DFT results

Calculations on Br$_{3}$PSr$_{3}$ (Pm$\bar{3}$m) with DFT (r2SCAN) (remark: without LO-TO splitting) yield a top zone-centre optical mode of 195 cm⁻¹. With DFT (PBEsol), we obtain for CGaMo$_{2}$ (C2/m) (remark: doubtful: it relaxed to a cell whose proportions differ from the given one's by over 8%) a volume of 13 Å³/atom.